DFT results

monoclinic Te₄Bi₃AsSe₂ (Cm)
functional: HSE06+D3(BJ)
V/N: 29.2 Å³ per atom

orthorhombic SnPb₄S₂Se₃ (Imm2)
functional: HSE06
V/N: 27.9 Å³ per atom

orthorhombic Co₄Pd (Immm)
functional: PBEsol
V/N: 11.4 Å³ per atom

monoclinic MnPt₅ (P2/m)
functional: r²SCAN
V/N: 15.1 Å³ per atom

tetragonal CrCu₈ (I4/mmm)
functional: MACE-MPA-0 (machine-learned potential)
C44: 78.31 GPa
ν (Hill average): 0.353
longitudinal wave velocity of the polycrystalline aggregate: 4.676 km/s
speed of sound (shear waves, polycrystal): 2.231 km/s
elastic-constant Debye temperature T_D: 322.9 K

tetragonal YLuTaAsO₈ (I4̄m2)
functional: DD-RSH-CAM
computed band gap: 7.70 eV

monoclinic BaGeAs₂O₈ (C2/m)
functional: PBEsol
V/N: 14.0 Å³ per atom

Pd10MgZn (C2/m)
functional: r2SCAN+SOC
density of states N(E) averaged over approximately E_F ± 0.4 eV: 1.057 states/eV per atom

tetragonal ZrOTe (P4/nmm)
functional: PBEsol
remark: without LO-TO splitting
highest optical phonon frequency at Γ: 541 1/cm

tetragonal B₂CSe (I4̄2d)
functional: SevenNet-l3i5 (machine-learned potential)
V/N: 10.1 Å³ per atom

hexagonal HfSiO₄ (hafnium orthosilicate) (P6₃mc), in the unit cell of TiSiO₄
functional: optPBE-vdW
computed band gap: 4.51 eV
measured: unstrained HfSiO4 (amorphous): band gap = 6.0 eV

orthorhombic ZnBe₄S₂Se₃ (Imm2)
functional: PBEsol
V/N: 16.7 Å³ per atom

trigonal InAl₂NAs₂ (P3m1), (0001) in-plane biaxial strain of +1.5%
functional: PET-OMAD-S (machine-learned potential)
strain energy E_s: 4.553 meV atom⁻¹
mean biaxial stress (tension positive): 2.379 GPa

tetragonal Sr₂Mn₂OTe₂F₂ (I4/mmm), in the unit cell of Sr₂Mn₂OSe₂F₂
functional: HISS
total magnetic moment per atom: 0.00 μB per atom

KNaSrSn (F-43m)
functional: MS2
computed minimum direct energy gap: 1.171 eV

rhombohedral GeBi₂Te₄ (R3̄m), uniaxial [0001] strain of -1.5%, laterally clamped
functional: revTPSS
computed band gap: 0.59 eV
measured: unstrained GeBi2Te4 (R-3m): band gap = 0.18 eV

monoclinic ordered Ge₀.₆₂₅Si₀.₃₇₅ (Cm), (010) in-plane biaxial strain of +2%
functional: HSE06
remark: without LO-TO splitting
highest optical phonon frequency at Γ: 406 1/cm

SbInS3 (P21/m)
functional: PET-OMAD-S (machine-learned potential)
E_f: -0.43 eV per atom

tetragonal GaAl₂PAs₂ (I4̄m2)
functional: LDA
remark: without LO-TO splitting
highest optical phonon frequency at Γ: 420 1/cm

orthorhombic HfTi₂N₂ (Immm), at 2.5 GPa
functional: r²SCAN
length of lattice vector a: 3.104 Å
lattice constant b: 4.095 Å
cell length c: 9.565 Å
ρ: 8.255 g/cm3
average distance from each atom to its closest neighbor: 2.090 Å
minimum first-shell distance around Ti: 2.059 Å

V₂CGe MAX phase, at 3 GPa
functional: r²SCAN
relative change in volume ΔV/V_0: -1.465 %

monoclinic PtNiSe₄ (C2/m)
functional: revTPSS
density of states N(E) averaged over approximately E_F ± 0.2 eV: 0.400 states/eV per atom

In2Mg (I4/mcm)
functional: rMS-RPBEl
remark: doubtful: it includes the strain energy of another functional's geometry
E_f: -0.02 eV per atom

orthorhombic Y₂ZrO₅ (Cmcm)
functional: PBEsol
lowest optical phonon frequency at Γ (imaginary shown as negative): -104.6 1/cm
orientationally averaged electronic relative permittivity ε_r,∞: 4.528
polarization-averaged long-wavelength refractive index: 2.128

cubic Na₃SeF (Pm3̄m)
functional: GAM
computed band gap: 1.80 eV

orthorhombic TaWN₂ (Pmn2₁)
functional: HSE12s+SOC
computed band gap: 0.00 eV

monoclinic InSe (indium monoselenide) (C2/m), (100) in-plane biaxial strain of -1.5%
functional: HSE06+D3
V/N: 27.5 Å³ per atom

tetragonal Cu₂La₂Sb₂N (I4/mmm)
functional: PBEsol
B_0: 63 GPa

trigonal CsSrBiBr₆ (P312)
functional: r²SCAN
length of lattice vector a: 7.726 Å
cell length c: 7.874 Å
ρ: 3.708 g/cm3
average distance from each atom to its closest neighbor: 2.986 Å

triclinic Li₂CaMgBr₅Cl (P1)
functional: r²SCAN
E_f: -2.03 eV per atom

tetragonal BaAgSi₃ (I4mm)
functional: PBEsol
room-temperature resistivity: 17.3 uOhm cm

rhombohedral ordered Sn₀.₇₅Si₀.₂₅O₂ (R3̄)
functional: rigid-ion Morse (force field)
lowest optical phonon frequency at Γ (imaginary shown as negative): 110.0 1/cm